First-principles data

With HSE06, we obtain for PtSnZrTe6 (Cm, monoclinic) (with the lattice vectors of TiSnPtTe6) a theoretical minimum direct band gap of 0.880 eV.
Calculations on Ag8Ni (I4/mmm) (+3% biaxial strain in the (001) plane, other dimensions held) with r2SCAN yield a theoretical band gap of 0.00 eV.
With HSE06, we obtain for HgCdBe6Te8 (F-43m, cubic) a strong-absorption onset (α = 10 μm⁻¹) of 3.393 eV, a spectral reflectance at 589 nm of 23.26 %, a refractive index at a wavelength of 589 nm of 2.862, an extinction coefficient κ (λ = 589 nm) of 0.059, a refractive index at a wavelength of 193 nm of 2.196 and an extinction coefficient κ (λ = 193 nm) of 2.803.
Calculations on ordered Rb0.5Li1.5S (C2/m, monoclinic) with EV93 yield a theoretical band gap of 3.93 eV.
Calculations on VZrO4 (P2/c, monoclinic) (ferromagnetic) with PBEsol yield an electronic density of states near the Fermi level (within about 0.4 eV) of 0.344 states/eV per atom, a spin polarization near E_F of 95.19 % and a maximum spin magnetic moment on a single atom of 0.954 Bohr magnetons.
Calculations on MoZrS2Te2 (P3m1, trigonal) with LDA yield an electronic density of states near the Fermi level (within about 0.2 eV) of 0.420 states/eV per atom.
Calculations on AsOF (P2_1, monoclinic) with LDA yield an average volume per atom of 15.1 Å3/atom.
Calculations on C10H8BCl2N2 (P-1, triclinic) with HSE06+D3 yield a theoretical minimum direct band gap of 0.399 eV.
Calculations on GGG (Ga5Gd3O12) with PBEsol yield a cell length a of 12.35 Å, a ρ of 7.142 g cm⁻³ and an avg. NN distance r_NN of 1.944 Å. Experimentally, Ga5Gd3O12 (Ia-3d) has a = 12.383 Å (cubic, single crystal) and a density of 7.093 g/cm³ (cubic).
Calculations on Zn6CoIr (Pmm2, orthorhombic) with r2SCAN+rVV10 yield an average volume per atom of 12.9 Å3/atom.
With r2SCAN, we obtain for La5Ge4 (C2/m, monoclinic) a mean first-shell distance at the Ge site of 2.823 Å.
With HSE06@PBE, we obtain for Ca2NCl (R-3m, rhombohedral) (under +3% shear between [1-100] and [11-20]) a theoretical minimum direct band gap of 3.628 eV.